First-principles data

compound & symmetry & method & N(E) within ~0.2 eV of E_F [states/eV per atom] & ⟨v_F⟩ [10⁵ m/s] \\
\hline
ZrGaSi2 & I4/mmm & r2SCAN meta-GGA & 0.528 & 5.098 \\